formula  space group  system  functional  result
Ba2IrRhAs2F2  P-4m2  -  rev-vdW-DF2  density of states within about 0.2 eV of the Fermi level 0.523 states/eV per atom
tetragonal Mn8Ge  I4/mmm  (001) in-plane biaxial strain of +1.6%, no out-of-plane cell relaxation  MS-PBEl  density of states within about 0.2 eV of the Fermi level 1.021 states/eV per atom
tetragonal ZrVCu2Ga4  P4mm  -1.5% axial strain in the [100] direction  HSE06  density of states within about 0.2 eV of the Fermi level 0.399 states/eV per atom; energy relative to the unstrained cell 1.540 meV/atom; uniaxial stress, positive in tension -2.144 GPa
B2 CoGa  Pm-3m  at 15 GPa  HSE06  density of states within about 0.2 eV of the Fermi level 0.250 states/eV per atom; mean Fermi velocity 4.067 10⁵ m/s